Simulation summary

crystal & space group & case & functional & κ$_{L}$,c (300 K, BTE, HSE06) [W/mK] \\
\hline
SrPbO$_{2}$ & P2$_{1}$/m & temperature: 300 & HSE06+D3 & 1.65 \\